Simulation summary

trirutile NiTa2O6, Ti_Ni, sublattice concentration 1/4
functional: r²SCAN+rVV10
substitution energy E_sub: -3.35 eV

KAsSe2 [Cc], I_Se (site 2 of 4), sublattice concentration 1/16
functional: mBEEF
remark: doubtful: it includes the strain energy of another functional's geometry
substitution energy E_sub: 0.72 eV